Calculations on FeScF6 (R-3) (gap: HSE06, wavelength: 589, thickness: 500) with r2SCAN+U with independent particles and HSE06's gap, at 589 nm yield a refractive index at 589 nm (for photon energies below the direct gap) of 1.52 and an optical birefringence at λ = 589 nm (provided ħω is below the direct bandgap) of 0.005.